| Crystal | Space group | Theory | Formation energy [eV/atom] | experiment |
|---|---|---|---|---|
| Ba2Si3O6(TeO3)2 | P213 | r²SCAN | -2.4 | - |
| hexagonal Ta2Fe3Co intermetallic | P63/mmc | r²SCAN | -0.1 | - |
| cubic Nb12Sn2GeSb | Fm-3 | r²SCAN | -0.3 | - |
| monoclinic cesium bismuth antimonide (CsBiSb) | C2/m | r²SCAN+rVV10 | -0.4 | - |
| trigonal thulium silver telluride (TmAgTe2) | P3m1 | r²SCAN+rVV10 | -1.0 | - |
| NF3 | R3m | HSE06+D3 | -0.5 | - |
| CaHg2O2 | R-3m | r²SCAN | -1.5 | - |
| AgGaSi2P4 | I-4 | r²SCAN | -0.3 | - |
| cinnabar HgTe | P3121 | r²SCAN+rVV10 | -0.2 | HgTe (F-43m): formation enthalpy -7.6 kcal/mol (298 K) |
| monoclinic rubidium tin telluride (Rb2SnTe4) | P21/c | r²SCAN+rVV10 | -0.7 | - |
| orthorhombic Ca5Sb2Te2 | Cmce | r²SCAN+rVV10 | -1.5 | - |
| ScGa(BO3)2 | R-3 | r²SCAN | -2.8 | - |
| trigonal Zr4B2C2O | P-3m1 | GGA-PBEsol | -1.4 | - |
| orthorhombic CaSb2S4 | Pnma | r²SCAN+rVV10 | -0.9 | - |
| tetragonal AgCuBeSnTe4 | I-4 | HSE06+D3 | -0.2 | - |
| tetragonal Ba4AgHgSnSb | P4/mmm | r²SCAN+rVV10 | -0.8 | - |
| LuPd2Cu2 | Cmmm | GGA-PBEsol | -0.5 | - |
| Cu2Ga4Te7 | C2 | HSE | -0.4 | - |
| triclinic cobalt tantalum oxide (CoTa9O24) | P1 | r²SCAN+rVV10 | -3.0 | - |
| rhombohedral strontium calcium copper silicide (SrCaCuSi) | R3m | r²SCAN+rVV10 | -0.4 | - |
| TaS3 | P21/m | vdW-DF3-opt2 | -0.9 | - |
| KAgAu | Cmcm | r²SCAN+rVV10 | -0.1 | - |
| triclinic CsRb3Hf4Ge3O16 | P1 | r²SCANh | -2.8 | - |
| rhombohedral sodium silver tantalum oxide (NaAg7Ta8O24) | R3 | r²SCAN | -2.3 | - |
| tetragonal lutetium boride (LuB4) | P4/mbm | r²SCAN | -0.6 | - |
| GdYCu2O4 | R-3m | r²SCAN | -2.5 | - |
| orthorhombic KCaAu10 intermetallic | Pmmm | r²SCAN | -0.3 | - |
| orthorhombic perovskite CaIrO3 | - | r²SCAN | -1.9 | - |
| W2ReTc | Fm-3m | GGA-PBEsol | 0.1 | - |
| monoclinic Cs4ZnGa2SnTe8 | P2 | r²SCAN | -0.8 | - |
| tetragonal lithium copper oxide (LiCuO2) | I41/amd | HSE | -1.0 | - |
| α-ThSi2-type LaSi2 | I41/amd | r²SCAN | -0.7 | formation enthalpy -0.633 eV/atom (298 K) |